First-principles data

crystal & space group & method & remark & result \\
\hline
orthorhombic Cu1 O3 Sc1 & Pbcm & r2SCAN & - & direction-averaged hole mass mh (harmonic mean) 1.022 mₑ; median photon energy hν for optical transitions 3.069 eV \\
tetragonal Cd2 Pb2 S3 Se1 & P4/mmm & HSE06 & doubtful: it includes the strain energy of another functional's geometry & E_f -0.49 eV/atom \\
rhombohedral Ca1 Ge3 Ni3 O12 Si1 & R-3 & HSE06 & - & V/N 9.2 A^3/atom \\
orthorhombic Cd1 Co1 F5 & Immm & PBEsol & doubtful: two programs disagree under PBEsol & total magnetic moment per atom 0.57 μB/atom \\